DFT results

Formula & Space group & Theory & Remark & net magnetic moment μ [μB/atom] \\
\hline
SiN₂ & P6̄m2, hexagonal & r2SCAN & - & 0.00 \\
LaGdCuTiO6 & P21/m & r²SCAN+U & - & 0.00 \\
Ca₄YO₅ & I4/m, tetragonal & r2SCAN & - & 0.00 \\
LiAl₄O₅(OH)₃ & Cm, monoclinic & r2SCAN & - & 0.00 \\
NaNiO2 & C2/m & r²SCAN+U & the magnetic order is undecided & 0.08 \\
TbZrSe₂ & R3̄m, rhombohedral & r2SCAN & 4f moments left out & 0.00 \\
Sc7ZrNb2N10 & R-3m & r2SCAN & - & 0.00 \\
Ca₅La₃Cu₈O₁₆ & P4/mmm, tetragonal & r²SCAN+U & - & 0.00 \\
Be2Al3BS8 & P-4 & HSE06 & - & 0.00 \\
GeSi₇C₈ & P3m1, trigonal & HSE06 & - & 0.00 \\
MgAl₂SiP₄ & Pmn2₁, orthorhombic & r²SCAN+rVV10 & - & 0.00 \\
Hf3Ti7O20 & P2/c & HSEsol & - & 0.00 \\
β-Ti₃Au & Pm3̄n, cubic & r2SCAN & - & 0.00 \\
GeSiSe₄ & I4̄, tetragonal & r2SCAN & - & 0.00 \\
RhPt₂ & P3̄m1, trigonal & r²SCAN+D3 & the magnetic order is undecided & 0.00 \\
Mg₃WO₆ & R3, rhombohedral & r²SCAN+U & - & 0.00 \\
As₂SO₈ & Cc, monoclinic & r²SCAN+rVV10 & - & 0.00 \\
Ca₂Mg₂N & R3̄m, rhombohedral & vdW-DF3-opt2 & - & 0.00 \\
Ca₄SbBr₅ & I4₁/amd, tetragonal & r²SCAN+rVV10 & - & 0.00 \\
Sc2CuSb & I4/mmm & r2SCAN & the magnetic order is undecided & 0.00 \\
Li₃Cu₁₂Si₄ & I4̄3d, cubic & r2SCAN & - & 0.00 \\
Pb3Bi2Te6 & Fddd & r²SCAN+rVV10 & - & 0.00 \\
Li₂Pd₃ & R3̄m, rhombohedral & r2SCAN & - & 0.00 \\
Sc2Mg4N & P-3m1 & r2SCAN & - & 0.00 \\
Cu₃Be₂B₃S₈ & P4̄, tetragonal & HSE06 & - & 0.00 \\
LiCa₇Y₂BiS₄F₁₆ & I4mm, tetragonal & r²SCAN+rVV10 & - & 0.00 \\
PtAu₃H & P3m1, trigonal & r2SCAN & - & 0.00 \\
PbLa₂O₅ & Pnma, orthorhombic & r2SCAN & - & 0.00 \\
Nb2NiSe6 & P-3m1 & r²SCAN+rVV10 & the magnetic order is undecided & 0.00 \\
Chevrel-phase Mo₃S₄ & - & r²SCAN+rVV10 & - & 0.00 \\
orthorhombic praseodymium scandate & - & r2SCAN & 4f moments left out & 0.00 \\
Ba₃Ga₃N₅ & C2/c, monoclinic & HSE06 & - & 0.00 \\